Computed values

[r2SCAN-D4//ωB97X-D3(BJ)] gas-phase dissociation BMe2(dmae) → BMe(dmae) + CH3, dmae: 2-dimethylaminoethoxo (remark: not checked against measurements): BDE at 0 K = 3.72 eV
[ωB97M-V//ωB97X-D3(BJ)] gas-phase dissociation Mn(OH)(hfac) → Mn(OH) + hfac, hfac: hexafluoroacetylacetonato (remark: not checked against measurements): BDE at 0 K = 4.73 eV
[r2SCAN-D4//ωB97X-D3(BJ)] gas-phase dissociation CrCp(CO)2(NO) → Cr(CO)2(NO) + Cp (remark: not checked against measurements; the double hybrid and the other functionals disagree): BDE at 0 K = 4.81 eV
[r2SCAN-D4//ωB97X-D3(BJ)] gas-phase dissociation CrO2(OH)(OiPr) → CrO2(OH) + OiPr (remark: not checked against measurements; the double hybrid and the other functionals disagree): BDE at 0 K = 3.47 eV
[ωB97M-V//ωB97X-D3(BJ)] gas-phase dissociation BMe2(NiPr2) → BMe(NiPr2) + CH3 (remark: not checked against measurements): BDE at 0 K = 4.31 eV
[PBE0-D3(BJ)//ωB97X-D3(BJ)] the gas-phase dissociation MoO2H(iPr-amd) → Mo(O)H(iPr-amd) + O, iPr-amd: N,N'-diisopropylacetamidinato (remark: not checked against measurements; a ground state's spin is unsure): BDE at 0 K = 6.14 eV
[r2SCAN-D4//ωB97X-D3(BJ)] gas-phase dissociation Sc(NH2)(NEtMe)2 → Sc(NH2)(NEtMe) + NEtMe (remark: not checked against measurements): BDE at 0 K = 3.51 eV
[ωB97M-V//ωB97X-D3(BJ)] gas-phase dissociation AsMe2(SiMe3) → AsMe(SiMe3) + CH3 (remark: not checked against measurements): BDE at 0 K = 2.68 eV